NaPbScO4 [Pmc21] / the RPA on the volume (on PBEsol's orbitals) / V0 (RPA): 12.74 Å^3/atom
KLiSO4(10-10) surface [P31c] / r2SCAN+rVV10 / specific surface energy: 0.5 J/m²